DFT results

Q: What does ωB97X-D3(BJ) give for the reactant complex of the gas-phase ligand exchange Pt(MeCp)(CH3)3 + AlH3 → PtH(CH3)3 + AlH2(MeCp) (S = 0)?
A: The Pt-C internuclear distance for the bond broken in going from reactants to products is 2.28 angstrom, the Mayer bond index of the Pt-C bond that the reaction cleaves is 1.54, the Al-H internuclear distance for the bond broken in going from reactants to products is 1.60 angstrom, the Mayer bond index of the Al-H bond that the reaction cleaves is 0.94, the distance between the Pt and H atoms that become bonded in the reaction is 3.45 angstrom and the Mayer bond order (MBO) of the Pt–H bond created during the reaction is 0.00.

Q: What does ωB97X-D3(BJ) give for the transition state of the gas-phase ligand exchange Pt(CH3)2(cod) + AlH3 → PtH(CH3)(cod) + AlH2(CH3) (singlet path, step 1 of 2; cod: 1,5-cyclooctadiene)?
A: The Pt-C internuclear distance for the bond broken in going from reactants to products is 2.13 angstrom, the Mayer bond index of the Pt-C bond that the reaction cleaves is 0.76, the Al-H internuclear distance for the bond broken in going from reactants to products is 1.63 angstrom, the Mayer bond index of the Al-H bond that the reaction cleaves is 0.76, the distance between the Pt and H atoms that become bonded in the reaction is 2.33 angstrom and the Mayer bond order (MBO) of the Pt–H bond created during the reaction is 0.14.

Q: What does ωB97X-D3(BJ) give for the transition state of the gas-phase protolysis Pt(MeCp)(CH3)3 + CH3OH → Pt(CH3O)(CH3)3 + MeCpH (singlet path; MeCpH: 1-methylcyclopentadiene)?
A: The Pt-C distance (breaking bond) is 2.41 angstrom, the Mayer bond order of the breaking Pt–C bond is 0.61, the H-O distance (breaking bond) is 1.43 angstrom, the Mayer bond order of the breaking H–O bond is 0.23, the r(Pt–O) for the bond being formed is 2.11 angstrom and the MBO of the forming Pt–O bond is 0.41.

Q: What does ωB97X-D3(BJ) give for an intermediate of the gas-phase protolysis Pt(MeCp)(CH3)3 + HCOOH → Pt(HCOO)(MeCp)(CH3)2 + CH4 (singlet electronic state, Pt still bonded to C and H newly bonded to C, no other reacting bonds present)?
A: The Pt-C internuclear distance for the bond broken in going from reactants to products is 2.47 angstrom, the Mayer bond index of the Pt-C bond that the reaction cleaves is 0.39, the H-O internuclear distance for the bond broken in going from reactants to products is 2.68 angstrom, the Mayer bond index of the H-O bond that the reaction cleaves is 0.00, the distance between the Pt and O atoms that become bonded in the reaction is 3.15 angstrom and the Mayer bond order (MBO) of the Pt–O bond created during the reaction is 0.11.